Simulation summary

## Cs4RhO4 (C2/m), (010) surface, 13.2 Å film
r2SCAN results
net spin moment: 0.3 μ_B/atom

## chalcopyrite silver indium ditelluride, Ag-site Ta (TaAg), 12.5% Ta substitution
r2SCAN results
net μ_spin per cell: 2.05 μB
maximum site-projected spin moment: 1.032 μB

## SrAuP (Immm), (100) surface, 8.6 Å film
HSE06 results
theoretical bandgap energy: 0.8 eV

## Zr3Ti5N8 (R-3m)
r²SCAN+SOC results
average DOS within approximately ±0.4 eV of the Fermi level: 0.387 states/eV per atom